DFT results

wurtzite beryllium oxide, B replacing O, charge -3, no free-carrier scattering, 1e20 defects/cm³, averaged over directions
functional: PBEsol (partly with r²SCAN force constants) + T-matrix and Boltzmann transport
remark: the same calculation in r2SCAN missed its lab check on dopants that give free carriers
lattice thermal conductivity at room temperature with defect scattering from the mass difference only: 347 W/(m·K)

zinc-blende GeSi (F-43m), Rh on Si's site, ordered model, neutral, 1 unpaired electron, 1e20 defects/cm³
functional: HSE06 (partly with r²SCAN force constants) + T-matrix and Boltzmann transport
remark: the same calculation in r2SCAN missed its lab check; leaves out scattering by the defect's spin or reorientation; rough, as its electronic state depends on the k-points; the real, disordered material conducts heat much less well
lattice thermal conductivity at room temperature with defect scattering from the mass difference only: 69.1 W/(m·K)
LTC at room temperature with the defect modelled solely by changes in interatomic force constants: 29.9 W/(m·K)

alpha-gallium(III) oxide (R-3c), S replacing O, neutral, 1e20 defects/cm³
functional: HSE06 (partly with r²SCAN force constants) + T-matrix and Boltzmann transport
remark: the same calculation in r2SCAN missed its lab check
κL (⊥ c, 300 K): 12.7 W/(m·K)
lattice thermal conductivity along the c axis at room temperature: 14.1 W/(m·K)

cubic boron arsenide, Fe interstitial, charge +1, 3 unpaired electrons, no free-carrier scattering, 1e20 defects/cm³
functional: HSE06 (partly with r²SCAN force constants) + T-matrix and Boltzmann transport
remark: the same calculation in r2SCAN missed its lab check on dopants that give free carriers; leaves out scattering by the defect's spin or reorientation; rough, as its electronic state depends on the k-points
LTC at room temperature with a 20 nm boundary MFP: 17.0 W/(m·K)
LTC at room temperature with a 100 nm boundary MFP: 39.4 W/(m·K)
LTC at room temperature with a 1000 nm boundary MFP: 72.4 W/(m·K)

C (Fd-3m), Mo on C's site, charge +2, Mo relaxed off the site, no free-carrier scattering, 1e20 defects/cm³
functional: HSE06 (partly with r²SCAN force constants) + T-matrix and Boltzmann transport
remark: the same calculation in r2SCAN missed its lab check on dopants that give free carriers; from a small supercell, whose images affect the defect strongly
LTC at room temperature with a 20 nm boundary MFP: 57.8 W/(m·K)
LTC at room temperature with a 100 nm boundary MFP: 136 W/(m·K)
LTC at room temperature with a 1000 nm boundary MFP: 228 W/(m·K)

monoclinic zirconium dioxide, Ni interstitial, charge +2, no free-carrier scattering, averaged over directions
functional: PBEsol (partly with r²SCAN force constants) + T-matrix and Boltzmann transport
remark: the same calculation in r2SCAN missed its lab check on dopants that give free carriers; the defect's scattering is probably a little low; the host's anharmonic force constants fit less well than usual
lattice contribution to the thermal conductivity at room temperature with 1 × 10¹⁷ defects per cm³: 10.7 W/(m·K)
κL at room temperature with 1 × 10¹⁸ defects/cm³: 10.7 W/(m·K)
phonon thermal conductivity at room temperature and a defect density of 1 × 10¹⁹ cm⁻³: 10.6 W/(m·K)
κ_latt(300 K) at a defect concentration of 1×10²⁰ cm⁻³: 9.41 W/(m·K)
lattice part of the thermal conductivity at room temperature with 1 × 10²¹ defects per cm³: 5.72 W/(m·K)

wurtzite AlN (P63mc), Ce on Al's site, neutral, 1 unpaired electron, 1e20 defects/cm³
functional: HSE06 (partly with r²SCAN force constants) + T-matrix and Boltzmann transport
remark: the same calculation in r2SCAN missed its lab check; leaves out scattering by the defect's spin or reorientation
κL (⊥ c, 300 K): 107 W/(m·K)
lattice thermal conductivity along the c axis at room temperature: 111 W/(m·K)

wurtzite InN (P63mc), vacancy on N's site, charge +1, no free-carrier scattering, averaged over directions
functional: PBEsol (partly with r²SCAN force constants) + T-matrix and Boltzmann transport
remark: the same calculation in r2SCAN missed its lab check on dopants that give free carriers; the defect's scattering is probably a little low; the host's gap nearly or wholly closes in this functional; a lower structure may have been missed; this charge state may not be the stable one
lattice contribution to the thermal conductivity at room temperature with 1 × 10¹⁷ defects per cm³: 112 W/(m·K)
κL at room temperature with 1 × 10¹⁸ defects/cm³: 107 W/(m·K)
phonon thermal conductivity at room temperature and a defect density of 1 × 10¹⁹ cm⁻³: 81.9 W/(m·K)
κ_latt(300 K) at a defect concentration of 1×10²⁰ cm⁻³: 38.5 W/(m·K)
lattice part of the thermal conductivity at room temperature with 1 × 10²¹ defects per cm³: 13.0 W/(m·K)

indium gallium zinc oxide (R3m), B replacing In, ordered model, charge +3, 1 unpaired electron, B relaxed off the site, no free-carrier scattering, 1e20 defects/cm³, averaged over directions
functional: PBEsol (partly with r²SCAN force constants) + T-matrix and Boltzmann transport
remark: the same calculation in r2SCAN missed its lab check on dopants that give free carriers; the defect's scattering is probably a little low; leaves out scattering by the defect's spin or reorientation; the real, disordered material conducts heat much less well
LTC at room temperature with a 20 nm boundary MFP: 4.01 W/(m·K)
LTC at room temperature with a 100 nm boundary MFP: 6.03 W/(m·K)
LTC at room temperature with a 1000 nm boundary MFP: 9.35 W/(m·K)

zincblende zinc selenide, N replacing Se, charge -1, no free-carrier scattering, 1e20 defects/cm³
functional: PBEsol (partly with r²SCAN force constants) + T-matrix and Boltzmann transport
remark: the same calculation in r2SCAN missed its lab check on dopants that give free carriers
lattice thermal conductivity at room temperature with defect scattering from the mass difference only: 16.7 W/(m·K)

zincblende zinc telluride, Si replacing Te, charge -2, no free-carrier scattering, 1e20 defects/cm³
functional: PBEsol (partly with r²SCAN force constants) + T-matrix and Boltzmann transport
remark: the same calculation in r2SCAN missed its lab check on dopants that give free carriers; the change in the bonds probably reaches beyond the atoms calculated
lattice thermal conductivity at room temperature with defect scattering from the mass difference only: 17.8 W/(m·K)

zinc-blende InP (F-43m), interstitial C, neutral, 2 unpaired electrons, 1e20 defects/cm³
functional: HSE06 (partly with r²SCAN force constants) + T-matrix and Boltzmann transport
remark: the same calculation in r2SCAN missed its lab check; leaves out scattering by the defect's spin or reorientation; rough, as an atom is too loosely held to be harmonic
κL (300 K, massless defect, IFC perturbation only): 26.0 W/(m·K)

4H-silicon carbide, Al interstitial, 4H polytype, charge +1, no free-carrier scattering, averaged over directions
functional: PBEsol (partly with r²SCAN force constants) + T-matrix and Boltzmann transport
remark: the same calculation in r2SCAN missed its lab check on dopants that give free carriers; the defect's scattering is probably a little low; rough, as it's largely extrapolated to long waves; from a small supercell, whose images affect the defect strongly
lattice part of the thermal conductivity at room temperature with 1 × 10²¹ defects per cm³: 73.2 W/(m·K)

B3 aluminum antimonide, O replacing Sb, charge +1, O relaxed off the site, no free-carrier scattering
functional: PBEsol (partly with r²SCAN force constants) + T-matrix and Boltzmann transport
remark: the same calculation in r2SCAN missed its lab check on dopants that give free carriers; the defect's scattering is probably a little low
lattice contribution to the thermal conductivity at room temperature with 1 × 10¹⁷ defects per cm³: 40.4 W/(m·K)
κL at room temperature with 1 × 10¹⁸ defects/cm³: 37.8 W/(m·K)
phonon thermal conductivity at room temperature and a defect density of 1 × 10¹⁹ cm⁻³: 26.4 W/(m·K)
κ_latt(300 K) at a defect concentration of 1×10²⁰ cm⁻³: 10.8 W/(m·K)

corundum (aluminum oxide), Mn interstitial, charge +3, 2 unpaired electrons, no free-carrier scattering, 1e20 defects/cm³, averaged over directions
functional: PBEsol (partly with r²SCAN force constants) + T-matrix and Boltzmann transport
remark: the same calculation in r2SCAN missed its lab check on dopants that give free carriers; the defect's scattering is probably a little low; leaves out scattering by the defect's spin or reorientation
κL (300 K, massless defect, IFC perturbation only): 27.7 W/(m·K)

magnesium oxide (Fm-3m), Cu replacing Mg, neutral, 1 unpaired electron, 1e20 defects/cm³
functional: HSE06 (partly with r²SCAN force constants) + T-matrix and Boltzmann transport
remark: the same calculation in r2SCAN missed its lab check; leaves out scattering by the defect's spin or reorientation; from a small supercell, whose images affect the defect strongly
LTC at room temperature with a 20 nm boundary MFP: 17.4 W/(m·K)
LTC at room temperature with a 100 nm boundary MFP: 26.5 W/(m·K)
LTC at room temperature with a 1000 nm boundary MFP: 34.1 W/(m·K)